Calculations on an O atom (bonded to 3 In and 1 Zn; 2.61 Å from the defect) at an O vacancy (charge 0; the missing O was bonded to 1 In and 2 Ga; nearest metals Ga at 1.4 Å, Ga at 1.5 Å, In at 2.3 Å, In at 3.3 Å and In at 3.7 Å) in amorphous InGaZnO4 quenched at 270 K/ps with DFT (r2SCAN) (remark: not checked against measurements; a learned potential made the glass; includes a lasting rearrangement of the glass; with the core hole its sign may differ) yield an initial-state O 1s core-level binding energy shift relative to the O average in the defect-free film of -0.10 eV and an initial-state O 1s core-level binding energy shift relative to the same atom in the defect-free structure of 0.25 eV.
With DFT (r2SCAN), we obtain for an O atom (bonded to 3 In; 2.70 Å from the defect) at an O vacancy holding one H (charge +1; as H on metal; the missing O was bonded to 2 In and 1 Ga; nearest metals In at 2.0 Å, In at 2.1 Å, Ga at 2.8 Å, In at 3.1 Å and Ga at 3.2 Å) in amorphous In-Ga oxide (In:Ga = 2:1) (remark: not checked against measurements; a learned potential made the glass; includes a lasting rearrangement of the glass; without the cell's charged background, about 0.2 eV higher per unit of positive charge; with the core hole its sign may differ) an initial-state O 1s core-level binding energy shift relative to the O average in the defect-free film of 0.00 eV and an initial-state O 1s core-level binding energy shift relative to the same atom in the defect-free structure of 0.04 eV.
Calculations on an O atom (bonded to 2 Ga and 1 Zn; to 2 Ga and 2 Zn without the defect; 2.81 Å from the defect) at an O vacancy holding two H (charge +2; as one H on metal and a hydroxyl; the missing O was bonded to 1 In, 1 Ga and 1 Zn; nearest metals Ga at 2.1 Å, Zn at 2.5 Å, In at 2.7 Å, Zn at 3.3 Å and Ga at 3.5 Å) in amorphous mixed oxide of indium, gallium and zinc in the atomic proportions 1:3:6 with DFT (r2SCAN) (remark: not checked against measurements; a learned potential made the glass; without the cell's charged background, about 0.2 eV higher per unit of positive charge; with the core hole its sign may differ) yield an initial-state O 1s core-level binding energy shift relative to the O average in the defect-free film of 0.13 eV and an initial-state O 1s core-level binding energy shift relative to the same atom in the defect-free structure of -0.33 eV.
Calculations on an O atom (bonded to 4 In; 3.20 Å from the defect) at an O vacancy holding two H (charge +2; as one H on metal and a hydroxyl; the missing O was bonded to 3 In and 1 Zn; nearest metals Zn at 1.9 Å, In at 2.1 Å, In at 2.2 Å, In at 2.4 Å and In at 3.6 Å) in amorphous In-Ga-Zn oxide (In:Ga:Zn = 4:1:1) with DFT (r2SCAN) (remark: not checked against measurements; a learned potential made the glass; without the cell's charged background, about 0.2 eV higher per unit of positive charge; with the core hole its sign may differ) yield an initial-state O 1s core-level binding energy shift relative to the O average in the defect-free film of 0.20 eV and an initial-state O 1s core-level binding energy shift relative to the same atom in the defect-free structure of 0.13 eV.
Calculations on an O atom (bonded to 4 In; 2.65 Å from the defect) at an O vacancy holding two H (charge 0; as two H on metals; the missing O was bonded to 4 In; nearest metals In at 2.1 Å, In at 2.2 Å, In at 2.3 Å, In at 2.3 Å and In at 3.4 Å) in amorphous mixed oxide of indium, gallium and zinc in the atomic proportions 10:1:1 with DFT (r2SCAN) (remark: not checked against measurements; a learned potential made the glass; with the core hole its sign may differ) yield an initial-state O 1s core-level binding energy shift relative to the O average in the defect-free film of -0.03 eV and an initial-state O 1s core-level binding energy shift relative to the same atom in the defect-free structure of 0.30 eV.
With DFT (r2SCAN), we obtain for an O vacancy holding two H (charge +2) in a-InZnO (In:Zn = 1:3) (remark: not checked against measurements; a learned potential made the glass; without the cell's charged background, about 0.2 eV higher per unit of positive charge; with the core hole its sign may differ) an O 1s core-level shift ΔE_B in the initial-state approximation, averaged over O within 4 Å of the defect excluding hydroxyl groups and referenced to those atoms without the defect (mean value for 4 sites) of 0.15 eV, an initial-state O 1s core-electron binding energy shift (ΔCEBE) from the same atoms in the defect-free host, averaged over non-hydroxyl O within 4 Å of the defect, minimum of 4 sites sampled of 0.09 eV and an initial-state O 1s core-electron binding energy shift (ΔCEBE) from the same atoms in the defect-free host, averaged over non-hydroxyl O within 4 Å of the defect, maximum of 4 sites sampled of 0.21 eV.
With DFT (r2SCAN), we obtain for an O atom (bonded to 1 In and 2 Zn; 3.57 Å from the defect) at interstitial H (charge -1; as H on metal; nearest metals Ga at 1.6 Å, Zn at 2.6 Å, Zn at 2.9 Å, Zn at 3.0 Å and Zn at 3.0 Å) in amorphous mixed oxide of indium, gallium and zinc in the atomic proportions 1:1:4 (remark: not checked against measurements; a learned potential made the glass; usually not the lowest form at this charge; without the cell's charged background, about 0.2 eV higher per unit of positive charge; with the core hole its sign may differ) an initial-state O 1s core-level binding energy shift relative to the O average in the defect-free film of -0.54 eV and an initial-state O 1s core-level binding energy shift relative to the same atom in the defect-free structure of 0.08 eV.
Calculations on an O atom (bonded to 4 In; to 3 In without the defect; 3.77 Å from the defect) at an O vacancy (charge +2; the missing O was bonded to 3 In; nearest metals In at 2.1 Å, In at 2.4 Å, In at 2.5 Å, Ga at 3.1 Å and Zn at 3.5 Å) in amorphous In-Ga-Zn oxide (In:Ga:Zn = 5:1:3) with DFT (r2SCAN) (remark: not checked against measurements; a learned potential made the glass; without the cell's charged background, about 0.2 eV higher per unit of positive charge; with the core hole its sign may differ) yield an initial-state O 1s core-level binding energy shift relative to the O average in the defect-free film of -0.04 eV and an initial-state O 1s core-level binding energy shift relative to the same atom in the defect-free structure of 0.50 eV.
With DFT (r2SCAN), we obtain for an O atom (bonded to 3 In and 1 Ga; 3.44 Å from the defect) at an O vacancy (charge 0; the missing O was bonded to 2 In and 2 Zn; nearest metals Zn at 1.6 Å, In at 1.9 Å, In at 2.2 Å, Zn at 2.4 Å and In at 3.5 Å) in amorphous mixed oxide of indium, gallium and zinc in the atomic proportions 2:1:1 (remark: not checked against measurements; a learned potential made the glass; with the core hole its sign may differ) an initial-state O 1s core-level binding energy shift relative to the O average in the defect-free film of 0.58 eV and an initial-state O 1s core-level binding energy shift relative to the same atom in the defect-free structure of 0.16 eV.
Calculations on an O atom (bonded to 3 In and 1 Zn; 3.92 Å from the defect) at interstitial H (charge +1; as a hydroxyl; nearest metals Zn at 2.4 Å, In at 2.5 Å, In at 2.7 Å, Ga at 3.0 Å and In at 3.0 Å) in amorphous mixed oxide of indium, gallium and zinc in the atomic proportions 3:1:2 with DFT (r2SCAN) (remark: not checked against measurements; a learned potential made the glass; without the cell's charged background, about 0.2 eV higher per unit of positive charge; with the core hole its sign may differ) yield an initial-state O 1s core-level binding energy shift relative to the O average in the defect-free film of 0.16 eV and an initial-state O 1s core-level binding energy shift relative to the same atom in the defect-free structure of 0.09 eV.
Calculations on an O atom (neighbours Ga at 1.78 Å (which has 4 O), Ga at 1.82 Å (4 O); 2.53 Å from the defect) at interstitial H (charge -1; as H on metal; nearest metals Ga at 1.6 Å, Ga at 2.2 Å, Ga at 2.5 Å, Ga at 2.6 Å and Ga at 3.2 Å) in Ga2O3 in the amorphous phase with DFT (r2SCAN) (remark: not checked against measurements; a learned potential made the glass; usually not the lowest form at this charge; includes a lasting rearrangement of the glass; without the cell's charged background, about 0.2 eV higher per unit of positive charge; with the core hole its sign may differ) yield an initial-state O 1s core-level binding energy shift relative to the O average in the defect-free film of -0.95 eV and an initial-state O 1s core-level binding energy shift relative to the same atom in the defect-free structure of -1.20 eV.
Calculations on an O atom (bonded to 3 Ga; 2.41 Å from the defect) at an O vacancy (charge +2; the missing O was bonded to 2 Ga and 1 Zn; nearest metals Ga at 2.0 Å, Zn at 2.4 Å, Ga at 2.9 Å, Ga at 3.0 Å and Ga at 3.1 Å) in a-GaZnO (Ga:Zn = 5:1) with DFT (r2SCAN) (remark: not checked against measurements; a learned potential made the glass; includes a lasting rearrangement of the glass; without the cell's charged background, about 0.2 eV higher per unit of positive charge; with the core hole its sign may differ) yield an initial-state O 1s core-level binding energy shift relative to the O average in the defect-free film of 0.27 eV and an initial-state O 1s core-level binding energy shift relative to the same atom in the defect-free structure of 0.13 eV.
With DFT (r2SCAN), we obtain for an O atom (bonded to 2 In and 1 Zn; to 2 In and 2 Zn without the defect; 2.99 Å from the defect) at an O vacancy holding one H (charge -1; as H on metal; the missing O was bonded to 2 In and 1 Zn; nearest metals Ga at 1.1 Å, Zn at 1.8 Å, Zn at 2.0 Å, In at 3.3 Å and Zn at 3.4 Å) in amorphous mixed oxide of indium, gallium and zinc in the atomic proportions 3:1:1 (remark: not checked against measurements; a learned potential made the glass; it may ionize in a larger cell; metals trap two of the electrons, and in HSE06 such forms are almost never as stable as charge +1; without the cell's charged background, about 0.2 eV higher per unit of positive charge; with the core hole its sign may differ) an initial-state O 1s core-level binding energy shift relative to the O average in the defect-free film of -0.01 eV and an initial-state O 1s core-level binding energy shift relative to the same atom in the defect-free structure of 0.10 eV.
Calculations on an O atom (bonded to 2 In, 1 Ga and 1 Zn; 2.99 Å from the defect) at an O vacancy holding two H (charge +2; as one H on metal and a hydroxyl; the missing O was bonded to 2 In, 1 Ga and 1 Zn; nearest metals Zn at 2.0 Å, Ga at 2.1 Å, In at 2.5 Å, In at 2.9 Å and Ga at 3.2 Å) in amorphous mixed oxide of indium, gallium and zinc in the atomic proportions 1:2:1 with DFT (r2SCAN) (remark: not checked against measurements; a learned potential made the glass; without the cell's charged background, about 0.2 eV higher per unit of positive charge; with the core hole its sign may differ) yield an initial-state O 1s core-level binding energy shift relative to the O average in the defect-free film of -0.08 eV and an initial-state O 1s core-level binding energy shift relative to the same atom in the defect-free structure of -0.16 eV.
Calculations on an O atom (bonded to 3 Ga; 2.22 Å from the defect) at an O vacancy holding two H (charge +2; as one H on metal and a hydroxyl; the missing O was bonded to 3 Ga; nearest metals Ga at 1.6 Å, Ga at 2.0 Å, Ga at 2.3 Å, Zn at 3.1 Å and Ga at 3.2 Å) in a-GaZnO (Ga:Zn = 2:1) with DFT (r2SCAN) (remark: not checked against measurements; a learned potential made the glass; without the cell's charged background, about 0.2 eV higher per unit of positive charge; with the core hole its sign may differ) yield an initial-state O 1s core-level binding energy shift relative to the O average in the defect-free film of 0.88 eV and an initial-state O 1s core-level binding energy shift relative to the same atom in the defect-free structure of 1.01 eV.
With DFT (r2SCAN), we obtain for an O atom (of a hydroxyl; neighbours Zn at 2.12 Å (which has 4 O), In at 2.22 Å (6 O), In at 2.38 Å (4 O); H at 0.975 Å; 0.98 Å from the defect) at interstitial H (charge -1; as a hydroxyl; nearest metals Zn at 2.7 Å, Ga at 2.7 Å, Zn at 2.7 Å, In at 2.8 Å and In at 3.0 Å) in amorphous mixed oxide of indium, gallium and zinc in the atomic proportions 4:2:3 (remark: not checked against measurements; a learned potential made the glass; metals trap two of the electrons, and in HSE06 such forms are almost never as stable as charge +1; includes a lasting rearrangement of the glass; without the cell's charged background, about 0.2 eV higher per unit of positive charge; with the core hole its sign may differ) an initial-state O 1s core-level binding energy shift relative to the O average in the defect-free film of 0.30 eV and an initial-state O 1s core-level binding energy shift relative to the same atom in the defect-free structure of 0.39 eV.
With DFT (r2SCAN), we obtain for an O atom (bonded to 1 In and 2 Ga; to 1 In, 2 Ga and 1 Zn without the defect; 3.00 Å from the defect) at interstitial H (charge +1; as a hydroxyl; nearest metals Zn at 2.3 Å, Zn at 2.6 Å, Zn at 2.6 Å, In at 2.7 Å and In at 2.8 Å) in amorphous mixed oxide of indium, gallium and zinc in the atomic proportions 1:1:2 (remark: not checked against measurements; a learned potential made the glass; without the cell's charged background, about 0.2 eV higher per unit of positive charge; with the core hole its sign may differ) an initial-state O 1s core-level binding energy shift relative to the O average in the defect-free film of 0.37 eV and an initial-state O 1s core-level binding energy shift relative to the same atom in the defect-free structure of -0.16 eV.
With DFT (r2SCAN), we obtain for an O atom (bonded to 2 Ga and 1 Zn; 3.16 Å from the defect) at interstitial H (charge +1; as a hydroxyl; nearest metals Zn at 2.4 Å, In at 2.5 Å, In at 2.8 Å, Ga at 2.9 Å and Zn at 2.9 Å) in amorphous mixed oxide of indium, gallium and zinc in the atomic proportions 1:3:2 (remark: not checked against measurements; a learned potential made the glass; without the cell's charged background, about 0.2 eV higher per unit of positive charge; with the core hole its sign may differ) an initial-state O 1s core-level binding energy shift relative to the O average in the defect-free film of -0.31 eV and an initial-state O 1s core-level binding energy shift relative to the same atom in the defect-free structure of 0.03 eV.
Calculations on an O atom (bonded to 2 In and 1 Ga; 3.44 Å from the defect) (the lower in shift of 2 such) at an O vacancy (charge 0; the missing O was bonded to 1 In and 2 Ga; nearest metals Ga at 2.0 Å, In at 2.0 Å, Ga at 2.7 Å, Ga at 3.2 Å and In at 3.5 Å) in a-InGaO (In:Ga = 3:1) with DFT (r2SCAN) (remark: not checked against measurements; a learned potential made the glass; with the core hole its sign may differ) yield an initial-state O 1s core-level binding energy shift relative to the O average in the defect-free film of -0.46 eV and an initial-state O 1s core-level binding energy shift relative to the same atom in the defect-free structure of -0.22 eV.
Calculations on an O atom (bonded to 1 In and 3 Zn; 3.24 Å from the defect) at interstitial H (charge -1; as H on metal; nearest metals In at 1.8 Å, In at 2.5 Å, In at 2.9 Å, In at 3.2 Å and Zn at 3.3 Å) in amorphous In-Ga-Zn oxide (In:Ga:Zn = 2:1:3) with DFT (r2SCAN) (remark: not checked against measurements; a learned potential made the glass; usually not the lowest form at this charge; without the cell's charged background, about 0.2 eV higher per unit of positive charge; with the core hole its sign may differ) yield an initial-state O 1s core-level binding energy shift relative to the O average in the defect-free film of 0.23 eV and an initial-state O 1s core-level binding energy shift relative to the same atom in the defect-free structure of 0.20 eV.